First-principles data

formula & space group & case & functional & remark & result \\
\hline
Mn2ZnGa & P4/mmm & neutral Ga vacancy, 32-atom cell & r2SCAN & - & mean density of states in a window of roughly ±0.4 eV centred on E$_{F}$ 0.604 states/eV per atom; spin polarisation of the electronic states near the Fermi level -41.03 %; net μ$_{spin}$ per cell 53.03 μ_B; maximum local spin moment 3.579 μ_B \\
NbW3CN3 & P-6m2 & Ta substituting for W, 1 in 9 & LDA & - & mean density of states in a window of roughly ±0.4 eV centred on E$_{F}$ 0.322 states/eV per atom \\
Al$_{6}$PtRh$_{5}$ & C2/m & point defect Sn$_{\mathrm{Al}}$ (next to 6 Al, 1 Pt and 7 Rh), substitution level 1/18 & r2SCAN & - & mean density of states in a window of roughly ±0.4 eV centred on E$_{F}$ 0.296 states/eV per atom \\
Co2AlSi2 & P-3m1 & Ga substituting for Si, 1 in 18 & HSE06 & - & mean density of states in a window of roughly ±0.4 eV centred on E$_{F}$ 0.259 states/eV per atom \\
Ca4FeNi2C5 & C2/m & - & PBEsol & not the ground state & mean density of states in a window of roughly ±0.4 eV centred on E$_{F}$ 0.451 states/eV per atom; spin polarisation of the electronic states near the Fermi level -48.28 %; G$_{VRH}$ 34.65 GPa; VRH-averaged elastic modulus E 91.32 GPa; maximum local spin moment 1.526 μ_B; isotropic Poisson ratio (VRH) 0.318 \\
Mo$_{3}$TiSe$_{8}$ & Pmm2 & neutral point defect Ti$_{\mathrm{Mo}}$ (site 3 of 3), 48-atom supercell & HSE06 & - & mean density of states in a window of roughly ±0.4 eV centred on E$_{F}$ 0.281 states/eV per atom \\
Mo$_{3}$TiTe$_{8}$ & Pmm2 & neutral point defect Ti$_{\mathrm{Mo}}$ (site 2 of 3), 24-atom supercell & r2SCAN+rVV10+SOC & - & mean density of states in a window of roughly ±0.4 eV centred on E$_{F}$ 0.657 states/eV per atom \\
γ-titanium aluminide & P4/mmm & neutral point defect Ti$_{\mathrm{Al}}$, 32-atom supercell & r2SCAN & - & mean density of states in a window of roughly ±0.4 eV centred on E$_{F}$ 0.875 states/eV per atom \\